DFT results

When monoclinic CeSeCl in P21/c, #14 is calculated with r2SCAN+rVV10, the enthalpy of formation is -2.42 eV per atom.
When trigonal RbKRuCl6 in P312, #149 is calculated with r2SCAN+rVV10, the electric field gradient Vzz at Cl is 18.8 ×10²¹ V/m², the asymmetry parameter of the electric field gradient at Cl is 0.24, the size of the Cl NMR quadrupolar coupling CQ is 37.1 MHz and the highest Cl NQR frequency is 18.7 MHz.
We ran r2SCAN+U on TlSrLaCuO5 in P4mm and found that its absolute value of the spin moment μS at the Cu site (SOC included) is 0.59 μB.
When YAu2Cd in Fm-3m is calculated with r2SCAN, the density of states at the Fermi level is 0.48 per eV per atom.